DFT results

Ag7Ge (Fm-3m) / OFR2 / enthalpy of formation: 0.06 eV per atom
Mg4La2PtAg (Amm2) / r²SCAN+SOC / enthalpy of formation: -0.48 eV per atom
Pb4ZnSeTe4 (R3m) / DFT (r2SCAN) / enthalpy of formation: -0.46 eV per atom
LiHfIrSn (F-43m) / DFT (r2SCAN) / enthalpy of formation: -0.81 eV per atom